Relaxed structures from a DFT study of C on Si's site next to Sb on Si's site in Si (Fd-3m)

They can include metastable forms and reference structures, such as a clean host or a free molecule. Learned potentials proposed many of the starting structures, and made any amorphous part.

A periodic cell (CSbSi214, charge -1), relaxed in HSE06:
216
Lattice="16.3327 0 0 0 0 16.3327 0 -16.3327 0" pbc="T T T"
Si 0.682 -15.656 0.67
Si 6.113 -15.659 0.672
Si 11.562 -15.649 0.667
Si 3.397 -12.951 0.665
Si 8.843 -12.931 0.676
Si 14.289 -12.922 0.667
Si 0.684 -10.204 0.676
Si 6.123 -10.212 0.685
Si 11.571 -10.203 0.676
Si 3.408 -7.492 0.694
Si 8.852 -7.483 0.685
Si 14.299 -7.473 0.672
Si 0.688 -4.763 0.677
Si 6.132 -4.769 0.694
Si 11.591 -4.757 0.665
Si 3.403 -2.048 0.677
Si 8.843 -2.045 0.676
Si 14.296 -2.042 0.67
Si 4.759 -14.297 2.039
Si 10.204 -14.291 2.037
Si 15.653 -14.282 2.024
Si 2.046 -11.558 2.031
Si 7.485 -11.571 2.044
Si 12.931 -11.564 2.037
Si 10.211 -8.845 2.044
Si 15.659 -8.838 2.036
Si 2.044 -6.122 2.047
Si 12.937 -6.119 2.039
Si 4.762 -3.405 2.047
Si 10.198 -3.407 2.03
Si 15.655 -3.403 2.037
Si 2.042 -0.683 2.037
Si 7.478 -0.686 2.036
Si 12.922 -0.68 2.024
Si 4.766 -8.849 2.057
Si 7.488 -6.127 2.057
Si 3.398 -15.654 3.404
Si 8.834 -15.649 3.395
Si 14.281 -15.641 3.38
Si 0.676 -12.906 3.379
Si 6.115 -12.929 3.401
Si 11.563 -12.924 3.396
Si 3.397 -10.193 3.423
Si 8.843 -10.203 3.404
Si 14.289 -10.194 3.395
Si 0.683 -7.483 3.407
Si 6.119 -7.479 3.422
Si 11.568 -7.476 3.401
Si 3.398 -4.758 3.416
Si 8.832 -4.757 3.423
Si 14.294 -4.758 3.404
Si 0.68 -2.041 3.4
Si 6.122 -2.043 3.407
Si 11.546 -2.036 3.379
Si 2.034 -14.26 4.733
Si 12.9 -3.395 4.733
Si 15.639 -0.667 4.737
Si 7.476 -14.29 4.762
Si 12.924 -14.284 4.756
Si 4.759 -11.567 4.77
Si 10.204 -11.564 4.764
Si 15.653 -11.551 4.755
Si 2.048 -8.808 4.803
Si 7.484 -8.844 4.773
Si 12.929 -8.836 4.762
Si 4.754 -6.114 4.791
Si 10.207 -6.119 4.77
Si 15.659 -6.122 4.767
Si 2.035 -3.395 4.779
Si 7.448 -3.408 4.804
Si 4.762 -0.686 4.767
Si 10.191 -0.68 4.755
Si 6.121 -15.654 6.127
Si 0.651 -15.599 6.071
Si 11.547 -15.641 6.113
Si 3.398 -12.932 6.127
Si 8.834 -12.922 6.122
Si 14.281 -12.907 6.113
Si 0.682 -10.198 6.129
Si 6.113 -10.199 6.131
Si 11.562 -10.195 6.122
Si 8.839 -7.473 6.131
Si 14.294 -7.481 6.127
Si 0.677 -4.764 6.14
Si 11.572 -4.758 6.127
Si 3.404 -2.038 6.14
Si 8.838 -2.042 6.129
Si 14.239 -2.012 6.071
Si 3.387 -7.416 6.199
Si 6.056 -4.747 6.199
Si 15.546 -3.415 7.379
Si 2.054 -0.574 7.379
Si 4.762 -14.295 7.491
Si 10.191 -14.282 7.486
Si 15.639 -14.265 7.472
Si 2.042 -11.564 7.488
Si 7.478 -11.563 7.491
Si 12.922 -11.552 7.486
Si 4.76 -8.832 7.498
Si 10.203 -8.838 7.491
Si 15.659 -8.836 7.491
Si 7.472 -6.12 7.498
Si 12.935 -6.122 7.491
Si 10.204 -3.403 7.488
Si 7.476 -0.686 7.491
Si 12.904 -0.667 7.472
Si 2.051 -6.016 7.61
Si 4.656 -3.412 7.61
Si 3.404 -15.667 8.843
Si 8.838 -15.656 8.847
Si 14.239 -15.599 8.817
Si 0.68 -12.928 8.846
Si 6.122 -12.935 8.849
Si 11.546 -12.906 8.841
Si 8.843 -10.204 8.85
Si 14.296 -10.198 8.847
Si 11.575 -7.483 8.849
Si 14.307 -4.764 8.843
Si 11.568 -2.041 8.846
Si 3.403 -10.204 8.853
Si 0.686 -7.473 8.852
Si 6.134 -7.494 8.863
Si 8.844 -4.763 8.853
Sb 0.776 -2.136 8.941
Si 6.113 -2.046 8.852
Si 3.306 -4.667 9.188
Si 2.035 -14.307 10.2
Si 7.448 -14.331 10.213
Si 12.9 -14.26 10.2
Si 4.762 -11.574 10.21
Si 10.198 -11.558 10.212
Si 15.655 -11.564 10.208
Si 7.492 -8.852 10.217
Si 2.051 -8.838 10.217
Si 12.971 -8.808 10.213
Si 4.783 -6.143 10.236
Si 10.214 -6.122 10.21
Si 15.778 -6.016 10.217
Si 7.478 -3.412 10.217
Si 12.946 -3.395 10.2
Si 4.656 -0.805 10.217
Si 10.204 -0.683 10.208
Si 15.546 -0.574 10.22
C 2.5 -3.86 10.665
Si 1.022 -4.667 11.472
Si 3.306 -2.383 11.472
Si 0.677 -15.667 11.57
Si 6.056 -15.726 11.552
Si 11.572 -15.654 11.563
Si 8.832 -12.951 11.562
Si 3.398 -12.944 11.563
Si 14.294 -12.932 11.563
Si 0.688 -10.204 11.568
Si 6.132 -10.222 11.574
Si 11.591 -10.193 11.562
Si 3.428 -7.503 11.594
Si 8.861 -7.492 11.574
Si 14.366 -7.416 11.552
Si 6.143 -4.788 11.594
Si 11.584 -4.758 11.563
Si 8.844 -2.048 11.568
Si 14.307 -2.038 11.57
Si 15.778 -3.412 12.821
Si 2.051 -0.805 12.822
Si 4.754 -14.318 12.92
Si 10.207 -14.297 12.924
Si 15.659 -14.295 12.927
Si 2.044 -11.574 12.927
Si 7.488 -11.585 12.932
Si 12.937 -11.567 12.924
Si 4.777 -8.869 12.943
Si 10.224 -8.849 12.932
Si 15.665 -8.832 12.925
Si 2.07 -6.143 12.948
Si 7.508 -6.138 12.943
Si 12.958 -6.114 12.92
Si 4.783 -3.431 12.948
Si 10.214 -3.405 12.927
Si 7.472 -0.693 12.925
Si 12.935 -0.686 12.927
Si 3.387 -15.726 14.221
Si 14.366 -4.747 14.221
Si 8.839 -15.659 14.279
Si 14.294 -15.654 14.286
Si 0.683 -12.935 14.288
Si 6.119 -12.95 14.284
Si 11.568 -12.929 14.281
Si 3.408 -10.222 14.298
Si 8.852 -10.212 14.288
Si 14.299 -10.199 14.279
Si 0.698 -7.494 14.299
Si 6.134 -7.494 14.3
Si 11.589 -7.479 14.284
Si 3.428 -4.788 14.309
Si 8.861 -4.769 14.298
Si 6.134 -2.058 14.299
Si 0.686 -2.046 14.278
Si 11.575 -2.043 14.288
Si 2.048 -14.331 15.613
Si 7.484 -14.3 15.649
Si 12.929 -14.29 15.642
Si 15.659 -11.563 15.643
Si 12.94 -8.844 15.649
Si 15.665 -6.12 15.637
Si 2.051 -3.412 15.643
Si 12.971 -3.408 15.613
Si 4.76 -0.693 15.637
Si 10.203 -0.686 15.643
Si 15.659 -0.686 15.641
Si 4.766 -11.585 15.654
Si 10.211 -11.571 15.65
Si 2.052 -8.853 15.658
Si 7.493 -8.853 15.658
Si 4.777 -6.138 15.674
Si 10.224 -6.127 15.654
Si 7.492 -3.412 15.658

A periodic cell (CSbSi214, charge +1), relaxed in HSE06:
216
Lattice="16.3327 0 0 0 0 16.3327 0 -16.3327 0" pbc="T T T"
Si 0.897 -4.609 0.526
Si 3.248 -2.258 0.526
Si 6.078 -15.701 0.678
Si 11.567 -15.656 0.682
Si 0.698 -15.627 0.72
Si 3.405 -12.93 0.683
Si 8.835 -12.944 0.679
Si 14.295 -12.928 0.682
Si 0.684 -10.205 0.681
Si 6.126 -10.209 0.683
Si 11.582 -10.196 0.679
Si 3.413 -7.493 0.691
Si 8.848 -7.487 0.683
Si 14.339 -7.439 0.678
Si 6.132 -4.774 0.691
Si 11.569 -4.766 0.683
Si 14.266 -2.059 0.72
Si 8.843 -2.046 0.681
Si 4.759 -14.304 2.037
Si 10.205 -14.293 2.042
Si 2.043 -11.568 2.042
Si 7.486 -11.574 2.041
Si 12.932 -11.566 2.042
Si 4.771 -8.854 2.049
Si 10.212 -8.847 2.041
Si 15.659 -8.837 2.038
Si 2.065 -6.081 1.998
Si 7.493 -6.132 2.049
Si 12.943 -6.12 2.037
Si 4.72 -3.426 1.998
Si 10.207 -3.404 2.042
Si 15.737 -3.401 1.978
Si 2.04 -0.765 1.978
Si 7.476 -0.688 2.038
Si 15.649 -14.276 2.063
Si 12.915 -0.677 2.063
Si 3.4 -15.701 3.356
Si 8.84 -15.656 3.399
Si 14.29 -15.651 3.411
Si 0.685 -12.923 3.411
Si 6.121 -12.937 3.399
Si 11.568 -12.929 3.401
Si 3.405 -10.209 3.404
Si 8.849 -10.21 3.402
Si 14.295 -10.201 3.399
Si 0.686 -7.451 3.368
Si 6.13 -7.491 3.408
Si 11.576 -7.482 3.399
Si 3.413 -4.774 3.41
Si 8.848 -4.766 3.404
Si 14.339 -4.761 3.356
Si 0.68 -2.041 3.406
Si 6.09 -2.047 3.368
Si 11.562 -2.046 3.411
Si 2.044 -14.319 4.737
Si 2.044 -8.825 4.742
Si 7.464 -3.406 4.742
Si 12.958 -3.405 4.737
Si 7.485 -14.293 4.762
Si 12.927 -14.288 4.766
Si 4.763 -11.574 4.763
Si 10.208 -11.57 4.764
Si 15.654 -11.562 4.765
Si 7.49 -8.851 4.767
Si 12.932 -8.846 4.763
Si 4.771 -6.132 4.771
Si 10.212 -6.124 4.763
Si 15.659 -6.121 4.754
Si 2.045 -3.407 4.759
Si 4.76 -0.688 4.754
Si 10.201 -0.683 4.765
Si 15.652 -0.68 4.766
Si 0.683 -15.654 6.122
Si 6.121 -15.656 6.118
Si 11.566 -15.653 6.124
Si 3.401 -12.944 6.113
Si 8.846 -12.931 6.124
Si 14.292 -12.927 6.124
Si 0.685 -10.195 6.112
Si 6.124 -10.21 6.127
Si 11.57 -10.207 6.124
Si 3.405 -7.487 6.126
Si 8.849 -7.485 6.127
Si 14.295 -7.482 6.118
Si 0.684 -4.765 6.121
Si 6.126 -4.766 6.126
Si 11.582 -4.762 6.113
Si 3.404 -2.046 6.121
Si 8.834 -2.047 6.112
Si 14.293 -2.044 6.122
Si 4.764 -14.293 7.482
Si 10.207 -14.291 7.485
Si 15.655 -14.29 7.482
Si 2.045 -11.563 7.48
Si 7.486 -11.57 7.486
Si 12.93 -11.569 7.485
Si 4.763 -8.847 7.49
Si 10.208 -8.847 7.486
Si 15.654 -8.848 7.479
Si 2.043 -6.125 7.485
Si 7.486 -6.124 7.49
Si 12.932 -6.125 7.482
Si 4.764 -3.404 7.485
Si 10.202 -3.406 7.48
Si 15.653 -3.406 7.481
Si 2.045 -0.682 7.481
Si 7.487 -0.683 7.479
Si 12.929 -0.684 7.482
Si 3.405 -15.656 8.844
Si 8.846 -15.653 8.843
Si 14.289 -15.65 8.843
Si 0.682 -12.928 8.845
Si 6.123 -12.929 8.846
Si 11.568 -12.929 8.846
Si 8.846 -10.207 8.848
Si 14.292 -10.207 8.843
Si 0.685 -7.494 8.84
Si 11.568 -7.484 8.846
Si 3.405 -4.766 8.847
Si 14.295 -4.766 8.844
Si 0.683 -2.044 8.839
Si 6.133 -2.046 8.84
Si 11.567 -2.043 8.845
Si 3.401 -10.196 8.86
Si 6.121 -7.482 8.854
Si 8.835 -4.762 8.86
Si 2.049 -14.293 10.209
Si 7.488 -14.288 10.205
Si 12.929 -14.29 10.207
Si 4.764 -11.566 10.21
Si 10.207 -11.569 10.208
Si 15.655 -11.566 10.207
Si 2.044 -8.82 10.236
Si 7.485 -8.846 10.21
Si 12.927 -8.85 10.205
Si 4.759 -6.12 10.221
Si 10.205 -6.125 10.21
Si 15.649 -6.146 10.193
Si 2.041 -3.402 10.203
Si 7.459 -3.405 10.236
Si 12.931 -3.41 10.209
Si 4.785 -0.677 10.193
Si 10.205 -0.684 10.207
Si 15.656 -0.684 10.198
Si 0.698 -4.803 11.544
Si 3.442 -2.059 11.544
Si 0.664 -15.651 11.568
Si 6.133 -15.651 11.568
Si 11.565 -15.65 11.567
Si 3.405 -12.928 11.573
Si 8.846 -12.927 11.57
Si 14.289 -12.926 11.567
Si 0.683 -10.205 11.571
Si 6.121 -10.201 11.573
Si 11.566 -10.207 11.57
Si 8.84 -7.482 11.573
Si 14.29 -7.494 11.568
Si 3.4 -7.439 11.617
Si 6.078 -4.761 11.617
Si 11.567 -4.766 11.573
Si 8.844 -2.044 11.571
Si 14.29 -2.025 11.568
Si 4.785 -14.276 12.926
Si 10.205 -14.29 12.933
Si 15.656 -14.281 12.934
Si 2.045 -11.564 12.931
Si 7.487 -11.562 12.932
Si 12.929 -11.566 12.933
Si 4.76 -8.837 12.937
Si 10.201 -8.848 12.932
Si 15.652 -8.849 12.93
Si 7.476 -6.121 12.937
Si 12.915 -6.146 12.926
Si 15.586 -3.521 12.864
Si 10.203 -3.406 12.931
Si 7.488 -0.68 12.93
Si 12.92 -0.684 12.934
Si 2.16 -0.615 12.864
Si 2.04 -6.061 13.015
Si 4.7 -3.401 13.015
Si 8.844 -15.654 14.293
Si 14.29 -15.651 14.275
Si 3.442 -15.627 14.308
Si 0.683 -12.922 14.294
Si 6.133 -12.923 14.296
Si 11.567 -12.928 14.292
Si 3.404 -10.205 14.295
Si 8.834 -10.195 14.296
Si 14.293 -10.205 14.293
Si 0.68 -7.489 14.29
Si 6.09 -7.451 14.296
Si 11.562 -7.494 14.296
Si 8.843 -4.765 14.295
Si 14.266 -4.803 14.308
Si 6.128 -2.041 14.29
Si 11.561 -2.044 14.294
Sb 0.832 -2.193 14.443
Si 3.248 -4.609 14.507
Si 2.041 -14.287 15.651
Si 7.459 -14.319 15.655
Si 12.931 -14.293 15.66
Si 4.764 -11.568 15.654
Si 10.202 -11.563 15.656
Si 15.653 -11.564 15.655
Si 2.045 -8.843 15.656
Si 7.464 -8.825 15.655
Si 12.958 -8.82 15.655
Si 4.72 -6.081 15.675
Si 10.207 -6.125 15.654
Si 15.737 -6.061 15.651
C 2.137 -3.498 15.747
Si 7.481 -3.407 15.656
Si 12.925 -3.402 15.651
Si 4.7 -0.765 15.651
Si 10.203 -0.682 15.655
Si 15.586 -0.615 15.77

A periodic cell (CSbSi214, charge +1), relaxed in HSE06:
216
Lattice="16.3327 0 0 0 0 16.3327 0 -16.3327 0" pbc="T T T"
Si 0.684 -15.655 0.678
Si 6.122 -15.657 0.674
Si 11.567 -15.654 0.68
Si 3.402 -12.944 0.669
Si 8.847 -12.932 0.68
Si 14.293 -12.927 0.68
Si 0.687 -10.196 0.668
Si 6.125 -10.211 0.683
Si 11.571 -10.208 0.68
Si 3.406 -7.488 0.682
Si 8.85 -7.486 0.683
Si 14.296 -7.483 0.674
Si 0.685 -4.765 0.678
Si 6.127 -4.767 0.682
Si 11.584 -4.763 0.669
Si 3.405 -2.046 0.678
Si 8.835 -2.047 0.668
Si 14.294 -2.045 0.678
Si 4.765 -14.294 2.039
Si 10.208 -14.292 2.042
Si 15.656 -14.291 2.039
Si 2.046 -11.564 2.036
Si 7.487 -11.57 2.043
Si 12.931 -11.569 2.042
Si 4.764 -8.847 2.047
Si 10.21 -8.848 2.043
Si 15.655 -8.849 2.035
Si 2.044 -6.126 2.041
Si 7.487 -6.125 2.047
Si 12.933 -6.126 2.039
Si 4.765 -3.405 2.041
Si 10.203 -3.407 2.036
Si 15.654 -3.407 2.037
Si 2.046 -0.683 2.037
Si 7.488 -0.684 2.035
Si 12.93 -0.685 2.039
Si 3.406 -15.656 3.401
Si 8.847 -15.654 3.4
Si 14.29 -15.651 3.399
Si 0.683 -12.929 3.401
Si 6.124 -12.93 3.402
Si 11.569 -12.93 3.402
Si 3.402 -10.197 3.417
Si 8.847 -10.208 3.404
Si 14.293 -10.208 3.4
Si 0.686 -7.495 3.396
Si 6.122 -7.483 3.41
Si 11.569 -7.485 3.402
Si 3.406 -4.767 3.403
Si 8.836 -4.763 3.417
Si 14.296 -4.767 3.401
Si 0.684 -2.045 3.395
Si 6.135 -2.047 3.396
Si 11.568 -2.044 3.401
Si 15.65 -6.147 4.749
Si 4.786 -0.678 4.749
Si 2.05 -14.294 4.766
Si 7.49 -14.289 4.761
Si 12.93 -14.291 4.763
Si 4.765 -11.566 4.766
Si 10.208 -11.569 4.764
Si 15.656 -11.567 4.763
Si 12.928 -8.85 4.761
Si 2.046 -8.821 4.792
Si 7.486 -8.847 4.766
Si 4.76 -6.121 4.777
Si 10.206 -6.126 4.766
Si 2.042 -3.403 4.76
Si 7.46 -3.406 4.792
Si 12.933 -3.411 4.766
Si 10.206 -0.685 4.763
Si 15.657 -0.685 4.754
Si 0.665 -15.652 6.125
Si 6.134 -15.652 6.124
Si 11.566 -15.651 6.123
Si 3.406 -12.928 6.129
Si 8.847 -12.927 6.126
Si 14.29 -12.927 6.123
Si 0.684 -10.206 6.127
Si 6.122 -10.202 6.13
Si 11.567 -10.208 6.126
Si 8.841 -7.483 6.13
Si 14.291 -7.495 6.124
Si 0.699 -4.804 6.1
Si 11.568 -4.766 6.129
Si 3.443 -2.06 6.1
Si 8.845 -2.045 6.127
Si 14.291 -2.026 6.125
Si 3.401 -7.44 6.174
Si 6.079 -4.762 6.174
Si 15.588 -3.521 7.421
Si 2.161 -0.616 7.421
Si 4.786 -14.276 7.483
Si 10.206 -14.291 7.49
Si 15.657 -14.282 7.49
Si 2.046 -11.565 7.488
Si 7.488 -11.563 7.488
Si 12.93 -11.566 7.49
Si 15.653 -8.85 7.486
Si 4.761 -8.838 7.493
Si 10.202 -8.849 7.489
Si 7.477 -6.122 7.493
Si 12.916 -6.146 7.483
Si 10.204 -3.407 7.488
Si 7.489 -0.681 7.486
Si 12.921 -0.685 7.49
Si 2.041 -6.062 7.571
Si 4.701 -3.402 7.571
Si 8.845 -15.655 8.85
Si 14.291 -15.652 8.831
Si 11.568 -12.929 8.849
Si 14.294 -10.206 8.85
Si 0.681 -7.49 8.847
Si 6.129 -2.042 8.847
Si 3.443 -15.628 8.865
Si 0.684 -12.923 8.85
Si 6.134 -12.924 8.852
Si 3.405 -10.205 8.851
Si 8.835 -10.196 8.852
Si 6.091 -7.452 8.853
Si 11.563 -7.495 8.852
Si 8.844 -4.765 8.851
Si 14.267 -4.804 8.865
Si 11.562 -2.045 8.85
Sb 0.834 -2.194 8.999
Si 3.249 -4.61 9.063
Si 2.042 -14.287 10.208
Si 7.46 -14.32 10.211
Si 12.933 -14.294 10.216
Si 4.765 -11.569 10.21
Si 10.203 -11.564 10.212
Si 15.654 -11.565 10.212
Si 2.047 -8.843 10.212
Si 7.465 -8.826 10.211
Si 12.959 -8.821 10.211
Si 4.721 -6.082 10.231
Si 10.208 -6.126 10.21
Si 15.738 -6.062 10.207
Si 7.483 -3.407 10.212
Si 12.927 -3.403 10.208
Si 4.701 -0.766 10.207
Si 10.204 -0.683 10.212
C 2.138 -3.499 10.304
Si 15.588 -0.616 10.326
Si 0.898 -4.61 11.415
Si 3.249 -2.259 11.415
Si 6.079 -15.701 11.567
Si 11.568 -15.656 11.571
Si 0.699 -15.628 11.609
Si 3.406 -12.931 11.572
Si 8.836 -12.944 11.568
Si 14.296 -12.928 11.571
Si 0.685 -10.205 11.57
Si 6.127 -10.21 11.572
Si 11.584 -10.197 11.568
Si 3.414 -7.494 11.58
Si 8.849 -7.488 11.572
Si 14.341 -7.44 11.567
Si 6.133 -4.775 11.58
Si 11.57 -4.767 11.572
Si 14.267 -2.06 11.609
Si 8.844 -2.046 11.57
Si 4.76 -14.305 12.926
Si 10.206 -14.294 12.931
Si 2.044 -11.568 12.931
Si 7.487 -11.574 12.93
Si 12.933 -11.566 12.931
Si 4.772 -8.855 12.938
Si 10.214 -8.847 12.93
Si 15.66 -8.838 12.927
Si 2.066 -6.082 12.887
Si 7.494 -6.133 12.938
Si 12.944 -6.121 12.926
Si 4.721 -3.426 12.887
Si 10.208 -3.405 12.931
Si 15.738 -3.402 12.867
Si 2.041 -0.766 12.867
Si 7.477 -0.688 12.927
Si 15.65 -14.276 12.951
Si 12.916 -0.678 12.951
Si 3.401 -15.702 14.245
Si 14.341 -4.762 14.245
Si 8.841 -15.657 14.288
Si 14.291 -15.652 14.3
Si 0.686 -12.924 14.3
Si 6.122 -12.938 14.288
Si 11.569 -12.93 14.29
Si 3.406 -10.21 14.293
Si 8.85 -10.211 14.291
Si 14.296 -10.202 14.288
Si 0.687 -7.452 14.257
Si 6.131 -7.492 14.297
Si 11.577 -7.483 14.288
Si 3.414 -4.775 14.299
Si 8.849 -4.767 14.293
Si 0.681 -2.042 14.295
Si 6.091 -2.048 14.257
Si 11.563 -2.047 14.3
Si 2.046 -14.32 15.626
Si 2.046 -8.826 15.631
Si 15.66 -6.122 15.643
Si 2.047 -3.407 15.648
Si 7.465 -3.406 15.631
Si 12.959 -3.406 15.626
Si 4.761 -0.688 15.643
Si 7.486 -14.294 15.652
Si 12.928 -14.289 15.655
Si 4.764 -11.574 15.652
Si 10.21 -11.57 15.653
Si 15.655 -11.563 15.654
Si 7.491 -8.851 15.656
Si 12.933 -8.847 15.652
Si 4.772 -6.133 15.659
Si 10.213 -6.125 15.652
Si 10.202 -0.684 15.654
Si 15.653 -0.681 15.655

A periodic cell (CSbSi214, net moment 1 μB), relaxed in HSE06:
216
Lattice="16.3327 0 0 0 0 16.3327 0 -16.3327 0" pbc="T T T"
Si 0.683 -15.656 0.675
Si 6.118 -15.659 0.674
Si 11.564 -15.652 0.673
Si 3.4 -12.95 0.668
Si 8.846 -12.932 0.679
Si 14.291 -12.925 0.673
Si 0.685 -10.2 0.672
Si 6.125 -10.213 0.686
Si 11.572 -10.206 0.679
Si 3.408 -7.492 0.691
Si 8.853 -7.486 0.686
Si 14.298 -7.479 0.674
Si 0.687 -4.765 0.679
Si 6.132 -4.769 0.691
Si 11.589 -4.76 0.668
Si 3.405 -2.048 0.679
Si 8.839 -2.046 0.672
Si 14.295 -2.044 0.675
Si 4.762 -14.297 2.041
Si 10.207 -14.292 2.04
Si 15.655 -14.286 2.031
Si 2.047 -11.56 2.032
Si 7.487 -11.572 2.044
Si 12.932 -11.567 2.04
Si 10.211 -8.847 2.044
Si 15.658 -8.843 2.036
Si 2.045 -6.125 2.046
Si 12.936 -6.123 2.041
Si 4.764 -3.406 2.046
Si 10.199 -3.407 2.032
Si 15.655 -3.405 2.039
Si 2.044 -0.684 2.039
Si 7.483 -0.686 2.036
Si 12.925 -0.683 2.031
Si 4.766 -8.85 2.054
Si 7.489 -6.127 2.054
Si 3.402 -15.657 3.405
Si 8.84 -15.652 3.397
Si 14.285 -15.646 3.388
Si 0.679 -12.915 3.387
Si 6.12 -12.93 3.403
Si 11.566 -12.927 3.399
Si 3.4 -10.196 3.422
Si 8.846 -10.206 3.405
Si 14.291 -10.201 3.397
Si 0.685 -7.489 3.404
Si 6.121 -7.482 3.418
Si 11.57 -7.48 3.403
Si 3.402 -4.763 3.411
Si 8.835 -4.76 3.422
Si 14.296 -4.762 3.405
Si 0.682 -2.043 3.4
Si 6.128 -2.045 3.404
Si 11.554 -2.04 3.387
Si 2.04 -14.273 4.746
Si 12.913 -3.401 4.746
Si 15.647 -0.675 4.745
Si 7.482 -14.29 4.763
Si 12.927 -14.288 4.76
Si 4.762 -11.568 4.77
Si 10.207 -11.567 4.765
Si 15.655 -11.559 4.758
Si 2.047 -8.815 4.799
Si 7.485 -8.846 4.77
Si 12.93 -8.843 4.763
Si 4.757 -6.118 4.785
Si 10.208 -6.123 4.77
Si 15.657 -6.133 4.762
Si 2.039 -3.4 4.772
Si 7.454 -3.407 4.799
Si 4.772 -0.685 4.762
Si 10.198 -0.683 4.758
Si 6.127 -15.654 6.127
Si 0.657 -15.62 6.092
Si 11.555 -15.646 6.118
Si 3.401 -12.933 6.129
Si 8.84 -12.925 6.124
Si 14.285 -12.916 6.118
Si 0.683 -10.203 6.129
Si 6.118 -10.201 6.131
Si 11.564 -10.201 6.124
Si 8.841 -7.479 6.131
Si 14.293 -7.488 6.126
Si 0.686 -4.779 6.126
Si 11.572 -4.762 6.129
Si 3.418 -2.047 6.126
Si 8.842 -2.044 6.129
Si 14.259 -2.018 6.092
Si 3.393 -7.428 6.187
Si 6.067 -4.754 6.187
Si 15.564 -3.454 7.397
Si 2.093 -0.592 7.397
Si 4.772 -14.289 7.49
Si 10.198 -14.286 7.488
Si 15.647 -14.272 7.48
Si 2.044 -11.567 7.489
Si 7.483 -11.564 7.491
Si 12.925 -11.559 7.488
Si 4.76 -8.836 7.497
Si 10.203 -8.843 7.491
Si 15.656 -8.845 7.489
Si 7.475 -6.121 7.497
Si 12.929 -6.133 7.49
Si 10.206 -3.405 7.488
Si 7.484 -0.684 7.489
Si 12.911 -0.675 7.48
Si 2.046 -6.04 7.594
Si 4.679 -3.407 7.594
Si 8.842 -15.656 8.849
Si 14.259 -15.62 8.823
Si 0.682 -12.928 8.848
Si 11.554 -12.915 8.845
Si 14.295 -10.203 8.849
Si 11.567 -2.043 8.848
Si 3.418 -15.653 8.852
Si 6.128 -12.931 8.85
Si 3.405 -10.207 8.853
Si 8.839 -10.2 8.851
Si 0.685 -7.485 8.851
Si 6.115 -7.476 8.859
Si 11.571 -7.489 8.85
Si 8.846 -4.765 8.853
Si 14.293 -4.779 8.852
Si 6.124 -2.046 8.851
Sb 0.803 -2.164 8.968
Si 3.288 -4.649 9.128
Si 2.039 -14.3 10.205
Si 7.454 -14.327 10.212
Si 12.913 -14.274 10.206
Si 4.764 -11.573 10.211
Si 10.199 -11.56 10.212
Si 15.655 -11.567 10.21
Si 2.05 -8.843 10.216
Si 7.48 -8.841 10.216
Si 12.966 -8.815 10.212
Si 4.76 -6.121 10.238
Si 10.213 -6.125 10.211
Si 15.761 -6.04 10.211
Si 7.482 -3.411 10.216
Si 12.939 -3.4 10.205
Si 4.679 -0.789 10.211
Si 10.206 -0.684 10.21
Si 15.564 -0.592 10.259
C 2.324 -3.685 10.49
Si 0.962 -4.649 11.454
Si 3.288 -2.323 11.454
Si 0.686 -15.653 11.584
Si 6.067 -15.715 11.559
Si 11.572 -15.657 11.567
Si 3.402 -12.939 11.568
Si 8.835 -12.95 11.565
Si 14.296 -12.933 11.567
Si 0.687 -10.207 11.57
Si 6.132 -10.219 11.574
Si 11.589 -10.196 11.565
Si 3.425 -7.505 11.59
Si 8.858 -7.492 11.574
Si 14.354 -7.428 11.559
Si 6.144 -4.785 11.59
Si 11.578 -4.763 11.568
Si 8.846 -2.048 11.57
Si 14.293 -2.047 11.584
Si 15.761 -3.407 12.845
Si 2.046 -0.789 12.845
Si 4.757 -14.312 12.923
Si 10.208 -14.297 12.928
Si 15.657 -14.289 12.938
Si 2.045 -11.573 12.93
Si 7.489 -11.582 12.932
Si 12.936 -11.568 12.928
Si 4.778 -8.867 12.944
Si 10.221 -8.85 12.932
Si 15.663 -8.836 12.926
Si 2.073 -6.121 12.926
Si 7.506 -6.139 12.944
Si 12.952 -6.118 12.923
Si 4.76 -3.433 12.926
Si 10.213 -3.406 12.93
Si 7.475 -0.692 12.926
Si 12.929 -0.685 12.938
Si 3.393 -15.715 14.233
Si 14.354 -4.754 14.233
Si 8.841 -15.659 14.283
Si 14.293 -15.654 14.293
Si 0.685 -12.931 14.294
Si 6.121 -12.945 14.287
Si 11.57 -12.93 14.285
Si 3.408 -10.219 14.297
Si 8.853 -10.213 14.29
Si 14.298 -10.201 14.283
Si 0.693 -7.476 14.281
Si 6.135 -7.496 14.3
Si 11.585 -7.482 14.287
Si 3.425 -4.786 14.31
Si 8.858 -4.769 14.297
Si 6.115 -2.054 14.281
Si 0.685 -2.046 14.29
Si 11.571 -2.045 14.294
Si 2.047 -14.327 15.62
Si 12.93 -14.29 15.648
Si 15.658 -11.564 15.648
Si 2.05 -8.841 15.646
Si 15.663 -6.121 15.641
Si 2.05 -3.411 15.648
Si 7.48 -3.411 15.646
Si 12.966 -3.407 15.62
Si 4.76 -0.692 15.641
Si 10.203 -0.686 15.648
Si 15.656 -0.684 15.65
Si 7.485 -14.298 15.651
Si 4.766 -11.582 15.655
Si 10.211 -11.572 15.652
Si 7.494 -8.854 15.659
Si 12.937 -8.846 15.651
Si 4.778 -6.139 15.672
Si 10.221 -6.127 15.655
